First-principles data

Crystal, Symmetry, Functional, Volumetric mass density [g/cm^3], Formation energy ΔE_cp relative to the most competing phases [meV atom⁻¹], Cohesion energy [eV/atom]
SrCrF6, R-3, DFT-r2SCAN, 4.27, -63, 4.68
Nb3N5, Cmcm, DFT-r2SCAN, 5.64, -12, 6.48